cluster of 3 W atoms on the 2×1-reconstructed Si(100) surface with one H adsorbed on each dimer atom, putative ground state, reactive adsorption included by r²SCAN+rVV10 (remark: this method missed its lab check; an atom lies within the surface; it reacts with the surface, and a lower structure may well be missing) => energy per atom above the bulk-metal reference 2.61 eV, per-atom atomisation energy of the adsorbed cluster into gas-phase atoms, leaving the clean slab 5.74 eV
a 2-atom Cu cluster on a free monolayer of MoS2, with one top S in 16 missing, lowest form found, unreacted with the surface by rev-vdW-DF2 (remark: the same calculation in r2SCAN+rVV10 missed its lab check; a much lower form may have been missed) => energy per atom above the bulk-metal reference 1.21 eV, per-atom atomisation energy of the adsorbed cluster into gas-phase atoms, leaving the clean slab 2.39 eV
3-atom molybdenum cluster adsorbed on the α-cristobalite SiO2(101) surface bearing 2.4 trimethylsiloxy and 2.4 OH groups per nm², most stable configuration found, no reaction with the surface by PBEsol (remark: the same calculation in r2SCAN+rVV10 missed its lab check; may include a change of the surface itself; an atom lies within the surface; rests on an intact structure that is metastable against reacting with the surface; the program warned about an electronic state) => energy per atom above the bulk-metal reference 4.21 eV, per-atom atomisation energy of the adsorbed cluster into gas-phase atoms, leaving the clean slab 2.91 eV
a 5-atom Ru cluster on bare monoclinic ZrO2(-111), lowest form found, unreacted with the surface by PBEsol (remark: the same calculation in r2SCAN+rVV10 missed its lab check) => energy per atom above the bulk-metal reference 2.56 eV, per-atom atomisation energy of the adsorbed cluster into gas-phase atoms, leaving the clean slab 5.21 eV, energy required to break up into separate 3- and 2-atom clusters on the surface 3.58 eV
Mo cluster of 5 atoms on β-Si3N4(10-10) carrying 4.5 NH2/nm² and 4.5 NH/nm², most stable configuration found, no reaction with the surface by PBEsol (remark: the same calculation in r2SCAN+rVV10 missed its lab check) => energy per atom above the bulk-metal reference 2.86 eV, per-atom atomisation energy of the adsorbed cluster into gas-phase atoms, leaving the clean slab 4.26 eV
6-atom Ir cluster on the TiN(111) surface terminated with a monolayer of O substituting for the next N layer, most stable configuration found, no reaction with the surface by RPBE (remark: the same calculation in r2SCAN+rVV10 missed its lab check; an idealized termination) => energy per atom above the bulk-metal reference 2.54 eV, per-atom atomisation energy of the adsorbed cluster into gas-phase atoms, leaving the clean slab 3.99 eV
a 4-atom Ag cluster on bare Ge(100), with buckled dimers (p(2×2)), lowest form found, unreacted with the surface by rev-vdW-DF2 (remark: the same calculation in r2SCAN+rVV10 missed its lab check) => energy per atom above the bulk-metal reference 0.42 eV, per-atom atomisation energy of the adsorbed cluster into gas-phase atoms, leaving the clean slab 2.35 eV, energy required to break up into separate 2- and 2-atom clusters on the surface 0.50 eV
supported Ru_3 cluster on bare m-HfO2(-111), most stable configuration found, no reaction with the surface by PBEsol (remark: the same calculation in r2SCAN+rVV10 missed its lab check; the flat form isn't level) => energy per atom above the bulk-metal reference 3.17 eV, per-atom atomisation energy of the adsorbed cluster into gas-phase atoms, leaving the clean slab 4.60 eV